| Compound | Space group | System | Functional | Electronic DOS in a window of about ±0.2 eV centered on the Fermi energy [states/eV per atom] | Total energy per atom referenced to zero strain [meV/atom] | Average in-plane stress (σxx + σyy)/2 (tensile > 0) [GPa] |
|---|---|---|---|---|---|---|
| C40 NbSi2 | P6222 | -1.5% biaxial strain in the (10-10) plane | DFT (r2SCAN) | 0.334 | 10.31 | -7.584 |